First-principles data

monoclinic HfO₂, Ba_Hf–F_O, O site, CN = 3 (Hf), d_avg = 2.08 Å, M = 0 μB (q = +1), 1 μB (q = 0)
functional: r2SCAN
remark: one charge is never the lowest (negative U); such energies were too low in their lab check
E_em for electron capture at q = +1 (vertical, if radiative): 0.38 eV